Simulation summary

| Crystal | Space group | System | Theory | Remark | Result |
|---|---|---|---|---|---|
| RuAl | Pm-3m | free-standing 1.94 nm thick (100) film, 13 atomic layers, both faces Al-terminated, 300 K, current along [011] | PBEsol + non-self-consistent spin-orbit coupling on rescaled r2SCAN geometries | not checked against measurements | conductance per unit width in the ballistic limit 25.2 G₀/nm; conductance per unit cross-section in the ballistic limit 1.01 ×10¹⁵ S/m²; bulk-normalized ballistic conductance per area 0.755; (σ/τ)/(σ/τ)_bulk at equal constant τ 0.747 |
| NiAl | Pm-3m | freestanding 3-nm-thick (100)-oriented thin film, 21 atomic layers thick, Al-terminated top and bottom, current in the [010] direction at 300 K | DFT (r2SCAN) | not checked against measurements | conductance per unit width in the ballistic limit 37.9 G₀/nm; conductance per unit cross-section in the ballistic limit 0.977 ×10¹⁵ S/m²; bulk-normalized ballistic conductance per area 0.989; (σ/τ)/(σ/τ)_bulk at equal constant τ 0.969 |
| Al | Fm-3m | free-standing 3.91 nm thick (111) film, 17 atomic layers, 300 K, current along [10-1] | PBEsol on rescaled r2SCAN geometries | not checked against measurements | width-normalised ballistic conductance for a chemical potential shift of -0.2 eV 61.0 G₀/nm; width-normalised ballistic conductance for a chemical potential shift of -0.1 eV 60.3 G₀/nm; width-normalised ballistic conductance for a chemical potential shift of +0.1 eV 61.0 G₀/nm; width-normalised ballistic conductance for a chemical potential shift of +0.2 eV 61.3 G₀/nm |
| CoSi2 | Fm-3m | freestanding 0.75-nm-thick (110)-oriented thin film, 4 atomic layers thick, top surface covered by an ordered oxygen overlayer at 5 atoms nm⁻², T = 300 K, current ∥ [001] | RPBE on rescaled r2SCAN geometries | not checked against measurements | width-normalised ballistic conductance for a chemical potential shift of -0.2 eV 6.61 G₀/nm; width-normalised ballistic conductance for a chemical potential shift of -0.1 eV 5.82 G₀/nm; width-normalised ballistic conductance for a chemical potential shift of +0.1 eV 4.57 G₀/nm; width-normalised ballistic conductance for a chemical potential shift of +0.2 eV 4.51 G₀/nm |
| Mo | Im-3m | free-standing 0.67 nm thick (110) film, 3 atomic layers, with 7.1 Cl atoms/nm² adsorbed in an ordered layer on the top face, 300 K, current along [001] | RPBE on rescaled r2SCAN geometries | not checked against measurements; the adsorbed atoms are so close that they probably repel and overlap | width-normalised ballistic conductance for a chemical potential shift of -0.2 eV 9.75 G₀/nm; width-normalised ballistic conductance for a chemical potential shift of -0.1 eV 9.65 G₀/nm; width-normalised ballistic conductance for a chemical potential shift of +0.1 eV 8.84 G₀/nm; width-normalised ballistic conductance for a chemical potential shift of +0.2 eV 8.95 G₀/nm |
| Mo3Al | Pm-3n | freestanding 0.68-nm-thick (100)-oriented thin film, 5 atomic layers thick, two Al/Mo-terminated surfaces, T = 300 K, current parallel to the more resistive in-plane <100> axis | PBEsol + non-self-consistent spin-orbit coupling on rescaled r2SCAN geometries | not checked against measurements; functionals differ widely on its moments | width-normalised ballistic conductance for a chemical potential shift of -0.2 eV 6.06 G₀/nm; width-normalised ballistic conductance for a chemical potential shift of -0.1 eV 5.61 G₀/nm; width-normalised ballistic conductance for a chemical potential shift of +0.1 eV 5.40 G₀/nm; width-normalised ballistic conductance for a chemical potential shift of +0.2 eV 5.54 G₀/nm |
| Co | P6_3/mmc | freestanding 0.43-nm-thick (10-10)-oriented thin film, 4 atomic planes, top and bottom Co-terminated and truncated 0.71 Å above the next plane, [1-210] transport at 300 K | r2SCAN on rescaled PBEsol geometries | not checked against measurements | conductance per unit width in the ballistic limit 8.46 G₀/nm; conductance per unit cross-section in the ballistic limit 1.53 ×10¹⁵ S/m²; bulk-normalized ballistic conductance per area 1.44; (σ/τ)/(σ/τ)_bulk at equal constant τ 1.45; majority-spin fraction of the ballistic conductance 41 % |
| Cu | Fm-3m | free-standing 0.72 nm thick (100) film, 4 atomic layers, with 7.8 F atoms/nm² adsorbed in an ordered layer on the top face, 300 K, current along [001] | DFT (r2SCAN) | not checked against measurements | width-normalised ballistic conductance for a chemical potential shift of -0.2 eV 6.93 G₀/nm; width-normalised ballistic conductance for a chemical potential shift of -0.1 eV 6.57 G₀/nm; width-normalised ballistic conductance for a chemical potential shift of +0.1 eV 5.22 G₀/nm; width-normalised ballistic conductance for a chemical potential shift of +0.2 eV 4.77 G₀/nm |
| Rh | Fm-3m | free-standing 0.4 nm thick (110) film, 3 atomic layers, 300 K, current along [1-10] | PBEsol on rescaled r2SCAN geometries | not checked against measurements; functionals differ widely on its moments | width-normalised ballistic conductance for a chemical potential shift of -0.2 eV 9.81 G₀/nm; width-normalised ballistic conductance for a chemical potential shift of -0.1 eV 9.29 G₀/nm; width-normalised ballistic conductance for a chemical potential shift of +0.1 eV 11.0 G₀/nm; width-normalised ballistic conductance for a chemical potential shift of +0.2 eV 12.0 G₀/nm |
| NiSi | Pnma | freestanding 1.84-nm-thick (010)-oriented thin film, 11 atomic layers thick, top surface covered by an ordered oxygen overlayer at 3.5 atoms nm⁻², T = 300 K, current ∥ [001] | PBEsol on rescaled r2SCAN geometries | not checked against measurements | width-normalised ballistic conductance for a chemical potential shift of -0.2 eV 7.26 G₀/nm; width-normalised ballistic conductance for a chemical potential shift of -0.1 eV 8.06 G₀/nm; width-normalised ballistic conductance for a chemical potential shift of +0.1 eV 7.78 G₀/nm; width-normalised ballistic conductance for a chemical potential shift of +0.2 eV 7.61 G₀/nm |
| Ir | Fm-3m | freestanding 1.09-nm-thick (110)-oriented thin film, [001] transport, 8 ML slab, 300 K | DFT (r2SCAN) | not checked against measurements; a lower magnetic state may have been missed; magnetic here, unlike the bulk, perhaps spuriously; functionals differ widely on its moments | conductance per unit width in the ballistic limit 17.6 G₀/nm; conductance per unit cross-section in the ballistic limit 1.25 ×10¹⁵ S/m²; bulk-normalized ballistic conductance per area 0.617; (σ/τ)/(σ/τ)_bulk at equal constant τ 0.377; majority-spin fraction of the ballistic conductance 53 % |
| Ta | Im-3m | freestanding 1.17-nm-thick (110)-oriented thin film, 5 atomic layers thick, top surface covered by an ordered chlorine overlayer at 6.5 atoms nm⁻², T = 300 K, current ∥ [1-1-1] | DFT (r2SCAN) | not checked against measurements | width-normalised ballistic conductance for a chemical potential shift of -0.2 eV 17.8 G₀/nm; width-normalised ballistic conductance for a chemical potential shift of -0.1 eV 16.6 G₀/nm; width-normalised ballistic conductance for a chemical potential shift of +0.1 eV 15.8 G₀/nm; width-normalised ballistic conductance for a chemical potential shift of +0.2 eV 15.1 G₀/nm |